First-principles data

Formula; Space group; System; Theory; Remark; Result
AsHgIn; C2/m; +2.4% strain applied along the [001] axis; MGGAC; -; calculated band gap 0.00 eV
Pd3Pt3Si8; P2/m; -; DFT (PBEsol); -; volume 15.7 Å³ per atom
W3S4Se2; P3m1; -; LAK; doubtful: it includes the strain energy of another functional's geometry; energy of formation -0.73 eV per atom
CdIr2Nd; Pmma; -; DFT (r2SCAN); -; energy of formation -0.41 eV per atom
In5AlP5Sb; P3m1; +2% uniaxial strain along [1-100], other dimensions held; DFT (PBEsol); -; "energy relative to the unstrained cell 3.156 meV/atom; uniaxial stress, positive in tension 2.030 GPa"
C2N2; Pbca; at 1 GPa; DFT-LDA; -; hole mass (harmonic mean over directions) 3.040 m_e
Ni4Pt; I4/mmm; ferromagnetically ordered; PBEsol+SOC; -; net moment 0.53 μB per atom
Br3In2Na; Immm; -; GAM; -; mean electron mass 0.46 electron masses
Ga4In2SeTe5; Cm; under biaxial strain of +3% in the (010) plane, other dimensions fixed; HSE06+D3; -; "mean distance to the nearest neighbour 2.625 Å; shortest distance from Se to its first shell of neighbours 2.462 Å; longest distance from Se to its first shell of neighbours 2.673 Å"
BeAsP; Pna21; -; mBEEF; doubtful: it includes the strain energy of another functional's geometry; energy of formation -0.32 eV per atom
Nb3Si; I-4; -; r²SCAN+SOC; -; density of states within about 0.4 eV of the Fermi level 0.754 states/eV per atom
MnSi2 (manganese disilicide); Fm-3m; -; DFT (r2SCAN); -; volume 14.1 Å³ per atom